Computed values

gas-phase reaction Si(OCH3)3(CH2CH2CH3) + Si(O)(OSiH3)3 → Si(OCH3)3(CH2CH2CH2) + Si(OH)(OSiH3)3, second reactant: a molecular model of a non-bridging oxygen, which is an Si-O radical; surface modeled: silica | PBE0-D3(BJ)//ωB97X-D3(BJ) (remark: not checked against measurements) | enthalpy of the doublet transition state relative to the separated reactants at 298 K -38.9 kJ/mol
amorphous mixed oxide of indium, gallium and zinc in the atomic proportions 2:1:3, Zn atom (bonded to 4 O; 3.55 Å from the defect) at an O vacancy holding one H (charge -1; as H on metal; the missing O was bonded to 1 In, 2 Ga and 1 Zn; nearest metals Ga at 1.3 Å, In at 1.7 Å, Zn at 2.7 Å, Ga at 3.1 Å and Zn at 3.3 Å) | LAK on r²SCAN geometries (remark: such values missed their lab check; a learned potential made the glass; metals trap two of the electrons, and in HSE06 such forms are almost never as stable as charge +1; the sign means little, as η is near 1) | zinc-67 quadrupolar coupling C_Q 12.6 MHz
scission of CH3OH* into CH3O* and H* on Si-terminated MnP-type RhSi(011) (cell axes ordered b < a < c) | r²SCAN+rVV10//rev-vdW-DF2 (remark: the same calculation in rev-vdW-DF2 missed its lab check) | activation energy from the adsorbed reactant 0.30 eV | transition-state energy relative to the gas-phase reactant -0.74 eV
N2O on amorphous HfO2 with 6.7 OH/nm², coverage 0.84 per nm², intact | r²SCAN+rVV10 (remark: one small patch, and a learned potential made the glass) | net QTAIM charge of the adsorbate -0.02 e | vacuum level shift ΔE_vac due to adsorption -0.05 eV
substitutional nitrogen impurity (N_O) in amorphous InGaZnO4, at an O site originally bonded to Ga at 1.91 Å, In at 2.14 Å, In at 2.26 Å, In at 2.33 Å | hybrid DFT (HSE06) (remark: a learned potential made the glass; not checked against measurements, and a related check on crystals missed; one site in one model) | (+/−) CTL above the VBM 1.32 eV
Ag adatom on free-standing monolayer 2H-WSe2 | r²SCAN+rVV10 with spin–orbit coupling (remark: such values missed their lab check) | (+/0) CTL above the VBM 0.33 eV | (+/0) CTL below the CBM 1.09 eV | vacuum-aligned ε(+1/0) -4.76 eV | (0/−) CTL above the VBM 1.59 eV | (0/−) CTL below the CBM -0.18 eV | vacuum-aligned ε(0/-1) -3.50 eV
CH3I* -> CH3* + I* on γ-TiAl(110) with Al termination | rev-vdW-DF2 (remark: this method missed its lab check) | activation energy from the adsorbed reactant 0.61 eV | transition-state energy relative to the gas-phase reactant 0.18 eV
the gas-phase dissociative ionization e⁻ + RhH(PF3) → Rh(PF3) + H⁺ + 2 e⁻ | ωB97M-V//ωB97X-D3(BJ) (remark: not checked against measurements; unsure, as CCSD(T) disagrees) | 0 K thermochemical limit for the reaction 16.08 eV
gas-phase reaction Sr(dmamp)2 → Sr(dmamp) + dmamp, dmamp: 1-dimethylamino-2-methyl-2-propoxo | a collision-limit estimate on ωB97M(2)//PBE0-D3(BJ) (remark: not checked against measurements) | log10 of an upper bound on the high-pressure rate constant in s⁻¹ at 200 °C -26.1 | log10 of an upper bound on the high-pressure rate constant in s⁻¹ at 300 °C -17.8 | log10 of an upper bound on the high-pressure rate constant in s⁻¹ at 400 °C -12.0
θ-alumina, H interstitial complexed with an Al monovacancy, in its lowest form at each charge | hybrid DFT (HSE06) (remark: the supercell may bias an open shell's anisotropy; not checked against measurements) | change in defect formation energy at -1.5% volumetric strain under hydrostatic deformation, charge state -1, Fermi level at the VBM -56 meV | change in defect formation energy at +1.5% volumetric strain under hydrostatic deformation, charge state -1, Fermi level at the VBM 43 meV | E_form(ε_biax = -2%) − E_form(ε_biax = 0), (001) plane, q = -1, E_F = E_V -362 meV | E_form(ε_biax = +2%) − E_form(ε_biax = 0), (001) plane, q = -1, E_F = E_V 342 meV | strain-induced shift in formation energy for charge state q = -1 with E_F at the valence band maximum, uniaxial stress along [100], ε = -1% -13 meV | strain-induced shift in formation energy for charge state q = -1 with E_F at the valence band maximum, uniaxial stress along [100], ε = +1% 17 meV
amorphous mixed oxide of indium, gallium and zinc in the atomic proportions 1:2:1, In atom (bonded to 6 O; 3.75 Å from the defect) at interstitial H (charge -1; as a hydroxyl; nearest metals Zn at 2.3 Å, Zn at 2.4 Å, Ga at 2.5 Å, In at 2.7 Å and In at 3.0 Å) | DFT (r2SCAN) (remark: not checked against measurements; a learned potential made the glass; metals trap two of the electrons, and in HSE06 such forms are almost never as stable as charge +1; without the cell's charged background, about 0.2 eV higher per unit of positive charge; with the core hole its sign may differ) | initial-state indium 1s core-electron binding energy minus its mean value in the film without defects -0.06 eV | initial-state ΔBE(In 1s) vs. the same atom without the defect 0.00 eV
amorphous SiO2 with 4.1 OH per nm², reaction O-H* + MoCl5 → O-MoCl4* + HCl at a full inhibitor layer of bis(dimethylamino)dimethylsilane (bound by SiMe2(NMe2)2 + H* → SiC4H12N* + C2H7N; 2.1 per nm²), less one molecule per cell,, 1.45 nm² cell, gas at 10 Pa | transition-state theory on optB88-vdW//r²SCAN+rVV10 (remark: not checked against measurements; one patch of a glass that a learned potential made; the reference layer relaxed to a lower form; the slab has a lower form; with estimated vibrations) | Arrhenius activation energy for reaction from the adsorbed state (400 °C) 0.79 eV | log10 of the forward rate constant from the adsorbed state (s⁻¹) at 400 °C 7.3 | log10 of the back-reaction rate constant in s⁻¹ at 400 °C 7.5 | Arrhenius activation energy for desorption of the gaseous product at 400 °C 0.27 eV | decadic logarithm of the rate constant for release of the gaseous product from the surface in s⁻¹ at 400 °C 12.3 | log10 of the probability of reaction per gas-surface collision at 400 °C -4.2
amorphous mixed oxide of indium, gallium and zinc in the atomic proportions 1:3:2, Ga atom (bonded to 4 O at 1.81 to 1.91 Å), defect-free, quenched sample 4 | r²SCAN with semicore states (remark: such values missed their lab check; a learned potential made the glass; the sign means little, as η is near 1) | gallium-71 quadrupolar coupling C_Q -16.4 MHz
zinc-blende GaSb [F-43m], Er on Ga's site, with the pure elements as reservoirs | rev-vdW-DF2 with HSE06 band edges (remark: an unsure finite-size correction; the guest's 4f shell is frozen; not checked against measurements) | energy of defect formation with the Fermi level at the gap centre -0.09 eV | defect charge state q (E_F at midgap) 0.00 e
AlN(10-10), with one NH2 on each top Al and one H on each top N, band of the C-H stretch of CH3 bonded to N (mixed with the antisymmetric C-H stretch of CH3 bonded to N; the 2nd highest in wavenumber of 3 such; one mode per cell) at the reacting site after the step N-H* + Hf(NMe2)4 → N-Hf(NMe2)3* + HNMe2, 0.9 nm² cell | rev-vdW-DF2 (remark: the product may have lower forms) | harmonic vibrational frequency 2868 1/cm
Mg-doped rutile TiO2 with 1 Mg replacing Ti and 2 interstitial H per 16 formula units, lowest arrangement found, stress-free, space group P-1, the ideal rutile cell's axes a ≤ b | DFT (LDA) (remark: not checked against measurements; the rutile cell can't hold a distortion that may lower it) | lattice constant a 4.490 Å | b 4.649 Å | c lattice parameter 2.925 Å | V/f.u. 30.53 Å3 | maximum lattice angle deviation from 90° 0.5 deg
the gas-phase dissociation n-C3F7 → C2F5 + CF2, parent molecule: heptafluoropropyl radical | ωB97M-V//ωB97X-D3(BJ) (remark: not checked against measurements) | bond dissociation energy at 0 K 2.22 eV
gas-phase dissociative electron attachment e⁻ + S(OH)(OiPr) → S(OiPr) + OH⁻ | CCSD(T)//ωB97X-D3(BJ) (remark: not checked against measurements) | 0 K thermochemical limit for the reaction 1.30 eV
gaseous B(NH2), name: amidoboron | PBE0-D3(BJ)//ωB97X-D3(BJ) (remark: not checked against measurements) | adiabatic ionization energy 8.78 eV
boron nitride [F-43m, no. 216], antiphase domain boundary on (110), after sliding sideways from the ideal structure | PBEsol on r²SCAN geometries (remark: not checked against measurements) | planar fault energy 5817 mJ/m²
SrZnSi [P63/mmc], r2SCAN structure | DFT (PBEsol) | (ρ₀λ)_a, constant mean free path 39.8 ×10⁻¹⁶ Ω m² | product of bulk resistivity and electron mean free path for current along c, with constant mean free path 121 ×10⁻¹⁶ Ω m² | ρ_0λ from the directionally averaged conductivity in the constant-mean-free-path approximation 51.3 ×10⁻¹⁶ Ω m²
gas-phase abstraction Ir(EtCp)(cod) + OH → Ir(cyclo[C(CH2CH2)CHCHCHCH])(cod) + H2O, cod: 1,5-cyclooctadiene | ωB97M-V//ωB97X-D3(BJ) | ratio of the Eckart tunneling-corrected to the uncorrected rate constant for the highest TS at 100 °C 1 | ratio of the Eckart tunneling-corrected to the uncorrected rate constant for the highest TS at 200 °C 1 | ratio of the Eckart tunneling-corrected to the uncorrected rate constant for the highest TS at 300 °C 1 | ratio of the Eckart tunneling-corrected to the uncorrected rate constant for the highest TS at 400 °C 1
Ir5Sn7 [I4mm], r2SCAN structure | LAK + Boltzmann transport with a constant relaxation time (remark: the same calculation in r2SCAN missed its lab check on Hall coefficients for a constant mean free path) | normal Hall coefficient at 295 K (low field along a, negative for n-type conduction) 14.3 ×10⁻¹⁰ m³/C | low-field ordinary Hall coefficient R_H at 295 K for B ∥ c 12.6 ×10⁻¹⁰ m³/C | directionally averaged low-field Hall coefficient R_0 at T = 295 K 13.8 ×10⁻¹⁰ m³/C
a-Si3N4 with an areal density of 4.3 per nm² for NH2 and 4.3 per nm² for NH, bis(ethylcyclopentadienyl)ruthenium adsorbed on a full inhibitor layer of methanesulfonic acid (bound by MeSO3H + NH2* → CH3SO3* + NH3; 3.4 per nm²), 1.16 nm² cell | ωB97M-V//r²SCAN+rVV10 (remark: not checked against measurements; one patch of a glass that a learned potential made; the slab has a lower form) | adsorption energy for molecular (undissociated) adsorption, negative if favourable -0.89 eV
the reaction HCN* → CN* + H* on Si-terminated PtSi(011) (axes b < a < c) | harmonic transition-state theory on rev-vdW-DF2 (remark: this method missed its lab check on barriers; the saddle is mainly another motion than the bond's breaking) | log10 of the forward rate constant in s⁻¹ at 200 °C 6.0 | log10 of the forward rate constant in s⁻¹ at 300 °C 7.5 | log10 of the forward rate constant in s⁻¹ at 400 °C 8.5 | lg(k_rev/s⁻¹) at 300 °C, site-normalised, unit coverages 2.1 | reactive sticking coefficient at 300 °C (log10) -0.1
TiO2 in its rutile form, (001) film at +0.5% biaxial strain, space group P42/mnm, the ideal rutile cell's axes a ≤ b | DFT (LDA) (remark: not checked against measurements) | lattice constant a 4.574 Å | b 4.574 Å | c lattice parameter 2.910 Å | V/f.u. 30.44 Å3
amorphous Ga-Zn oxide (Ga:Zn = 1:1), O atom (bonded to 3 Ga at 1.85 to 1.87 Å), defect-free, quenched sample 2 | r²SCAN with semicore states (remark: such values missed their lab check; a learned potential made the glass) | ¹⁷O quadrupolar coupling constant C_Q 4.83 MHz
wurtzite AlN with 33.3% Zn and 16.7% Ta on the cation sublattice, stress-free, one quasi-random Al24Zn16Ta8N48 cell | HSE06 on r²SCAN+rVV10 geometries (remark: this method missed its lab check) | calculated band-gap energy (counting any defect levels) 2.24 eV
Ru_3 cluster on the clean IrO2(110) surface, lowest form found, unreacted with the surface | r²SCAN+rVV10 (remark: this method missed its lab check; may include a change of the surface itself; the thin slab distorts) | average adatom–adatom binding energy per atom of the cluster, isolated-adatom reference (positive = attractive) 0.78 eV | E_(N−1) + E_1 − E_N (adsorbed clusters and isolated adatom) 0.80 eV
non-crystalline HfO2 layer over a non-crystalline InGaZnO4 underlayer, mean line of the regular O atoms inside the amorphous HfO2 in a stack | PBEsol ΔSCF on HSE06 geometries (remark: one small model of the interface; the band offset between the layers probably has the wrong sign) | E_CL(O 1s) − E_VBM(a-InGaZnO4) on a binding-energy scale calibrated to one measured line 528.32 eV
an O vacancy in amorphous In-Ga oxide (In:Ga = 1:5), 180-atom sample no. 3 | HSE06 + transition-state theory with r²SCAN prefactors (remark: a learned potential made the glass; not checked against measurements; corrected for the glass's own relaxation) | activation energy E_a for diffusion of the defect with charge +2 between 100 and 400 °C 1.79 eV | log10 of the diffusion pre-exponential factor D_0 in cm²/s, charge state +2, 100 to 400 °C -1.6
hydroxylated monoclinic ZrO2(-111) surface (4.5 bridging OH/nm²), C atom (in C2H5S; bonded to 2 H, C and S) of the adsorbed product of the step OH* + EtSH → SEt* + H2O, coverage 0.75 per nm² | HSE06 ΔSCF on r²SCAN+rVV10 geometries (remark: its lab check passed, but had no case like this; the product may have lower forms) | C 1s XPS binding energy referred to the vacuum level of the surface before adsorption and calibrated to a single measured peak 289.38 eV